We ran LDA on YInGa2Al2P6 in #8 and found that its reciprocal of the direction-averaged inverse hole effective mass is 0.767 m0.
We ran PBE on HfS2 in P63mc and found that its reciprocal of the direction-averaged inverse hole effective mass is 0.793 m0.
We ran r2SCAN on Na2BiSbO6 in #146 (remark: doubtful) and found that its reciprocal of the direction-averaged inverse hole effective mass is 5.937 m0.
We ran PBEsol on Pb2Cd4Se3Te3 in #156 and found that its reciprocal of the direction-averaged inverse hole effective mass is 0.322 m0.
We ran optB88-vdW on Mg2CdO3 in #71 and found that its reciprocal of the direction-averaged inverse hole effective mass is 1.276 m0.
When Hf3Si3N8 in #174 is calculated with PBEsol (remark: doubtful), the reciprocal of the direction-averaged inverse hole effective mass is 4.373 m0.
We ran PBE+U on ZnSiN2 in #14 ((001) in-plane biaxial strain of -1.5%) (remark: doubtful) and found that its reciprocal of the direction-averaged inverse hole effective mass is 1.123 m0.
We ran PBEsol on InScO3 in #155 (strained +2.25% in shear between [1-100] and [0001]) (remark: doubtful) and found that its reciprocal of the direction-averaged inverse hole effective mass is 1.380 m0.
We ran r²SCAN+D3(BJ) on Zr3Se2S4 in #2 (+1% biaxial strain in (001), no Poisson relaxation) and found that its reciprocal of the direction-averaged inverse hole effective mass is 0.752 m0, its strain energy per atom is 2.182 meV per atom and its mean in-plane normal stress in the tension-positive convention is 1.525 GPa.
When LiAuTa2O6 in #146 (lattice fixed to that of LiAgTa2O6) is calculated with PBEsol, the reciprocal of the direction-averaged inverse hole effective mass is 1.424 m0.
When Au3Cu5O4 in #5 is calculated with PBE (remark: doubtful: the gap is so narrow that the bands may be inverted), the reciprocal of the direction-averaged inverse hole effective mass is 0.314 m0.
When ordered Si0.625Ge0.375 in #215 ((111) in-plane biaxial strain of -1.2%) is calculated with revPBE, the reciprocal of the direction-averaged inverse hole effective mass is 0.177 m0.
We ran LDA on HfSnO4 in I41md (at 15 GPa) and found that its reciprocal of the direction-averaged inverse hole effective mass is 1.609 m0.
When YGaAl6N8 in Pm is calculated with PBEsol, the reciprocal of the direction-averaged inverse hole effective mass is 3.140 m0.
When ordered Sn0.75Si0.25C in #215 ((001) in-plane biaxial strain of -1.6%) is calculated with LAK, the reciprocal of the direction-averaged inverse hole effective mass is 0.495 m0, the strain energy per atom is 6.770 meV per atom and the mean in-plane normal stress in the tension-positive convention is -4.651 GPa.
When Ba2ZrTiO6 in #123 (+1.5% [001] uniaxial strain) is calculated with LDA (remark: doubtful), the reciprocal of the direction-averaged inverse hole effective mass is 1.246 m0 and the longitudinal stress in uniaxial tension (+) or compression (−) is 3.760 GPa.
When Al3As2Sb in #8 ((001) in-plane biaxial strain of +3%) is calculated with LDA, the reciprocal of the direction-averaged inverse hole effective mass is 0.192 m0, the strain energy per atom is 15.51 meV per atom and the mean in-plane normal stress in the tension-positive convention is 3.274 GPa.
We ran PBEsol on Sr2TiSnO6 in #123 (lattice fixed to that of Ba2TiSnO6) (remark: doubtful) and found that its reciprocal of the direction-averaged inverse hole effective mass is 1.113 m0.
When In2SeS in R3m is calculated with PBE+D3(BJ), the reciprocal of the direction-averaged inverse hole effective mass is 0.170 m0.
When InGa3Al2N6 in Cm is calculated with LDA (remark: doubtful), the reciprocal of the direction-averaged inverse hole effective mass is 0.619 m0.
When GeSi13 in #160 ((0001) in-plane biaxial strain of -2%) is calculated with PBE, the reciprocal of the direction-averaged inverse hole effective mass is 0.233 m0, the strain energy per atom is 11.07 meV per atom and the mean in-plane normal stress in the tension-positive convention is -4.432 GPa.
We ran PBEsol on In3Al2GaP3As3 in #8 (-1% [001] uniaxial strain) and found that its reciprocal of the direction-averaged inverse hole effective mass is 0.167 m0, its strain energy per atom is 0.744 meV per atom and its longitudinal stress in uniaxial tension (+) or compression (−) is -0.955 GPa.
When Li2CO3 in C2/c is calculated with PBE (remark: doubtful), the reciprocal of the direction-averaged inverse hole effective mass is 2.456 m0.
When ordered In0.5Al0.5Sb in #156 ((0001) in-plane biaxial strain of -1.5%) is calculated with r2SCAN, the reciprocal of the direction-averaged inverse hole effective mass is 0.152 m0.